Simulation summary

At the DD-RSH-CAM level, CaO shows a theoretical VBM–CBM gap of 6.98 eV. When it is measured, the band gap is 6.9 eV (direct, optical).